compound	system	theory	mean net Bader charge of Zr [e]	mean net Bader charge of O [e]
antipolar orthorhombic (Pbca) ZrO2	clamped to the polar phase's (111) plane at +2% biaxial strain, in its own lowest orientation	r2SCAN+rVV10	2.69	-1.35
tetragonal (P42/nmc) ZrO2 with uncompensated O vacancies on 3.12% of the O sites	clamped to the polar phase's (111) plane at +2% biaxial strain, in its own lowest orientation, Zr32O62 cell	r2SCAN+rVV10	2.62	-1.35